Simulation summary

1. Sn$_2$Ti$_2$Te$_3$SSe$_4$ (P1): optB86b-vdW (remark: doubtful: it includes the strain energy of another functional's geometry) ΔH$_{mix}$ relative to TiSnS$_2$Se$_2$ (C2) and TiSnTe$_2$Se$_2$ (C2) 2.866 meV per atom